Crystal	Symmetry	System	Functional	Remark	Result
1T-TiTe2	P-3m1	nanosheet, 3 monolayers	rev-vdW-DF2	-	DOS within ~0.2 eV of E_F 0.496 states/eV per atom
Mn3Sn2	-	(10-11) slab, ~9 Å thick, outermost Sn replaced by Si	HSE06	doubtful: the result may owe much to the strain of another method's geometry	DOS within ~0.2 eV of E_F 0.401 states/eV per atom; spin polarization around the Fermi energy -14.85 %; maximum site-projected spin moment 3.889 Bohr magnetons
Ti3MoC4	R-3m	(11-20) surface, 6.1 Å film	r2SCAN	-	DOS within ~0.2 eV of E_F 0.416 states/eV per atom
ScAgCuIn	F-43m	(110) surface, 13.8 Å film	r2SCAN	-	DOS within ~0.2 eV of E_F 0.501 states/eV per atom
KRhF6	R-3m	(11-20) surface, 3.8 Å film	PBEsol	-	DOS within ~0.2 eV of E_F 0.964 states/eV per atom; spin polarization around the Fermi energy -100 %; maximum site-projected spin moment 0.931 Bohr magnetons
IrCoGe2	P4/mmm	-	vdW-DF2	-	DOS within ~0.2 eV of E_F 0.742 states/eV per atom; mean magnitude of the group velocity on the Fermi surface 4.154 10⁵ m/s; spin polarization around the Fermi energy -11.02 %; maximum site-projected spin moment 0.376 Bohr magnetons
orthorhombic TiV5	Cmmm	(100) facet, 4.3 Å thin film	r²SCAN+D3(BJ)	-	DOS within ~0.2 eV of E_F 1.084 states/eV per atom
SrAl	-	(10-10) slab, ~12 Å thick, outermost Al replaced by In	r2SCAN	-	DOS within ~0.2 eV of E_F 0.902 states/eV per atom